W-Pt-Ru compound WPtRu (space group P4/nmm) | PET-OMat-S (machine-learned potential) (remark: without LO-TO splitting) | highest-frequency Γ mode without LO–TO splitting: 250 1/cm
copper thiophosphate (space group P-43m) | PET-OMAD-S (machine-learned potential) (remark: without LO-TO splitting) | highest-frequency Γ mode without LO–TO splitting: 442 1/cm; vs lab value: Cu3PS4 (Pmn21): highest zone-centre phonon 539 cm⁻¹ (298 K, A' mode, IR and Raman)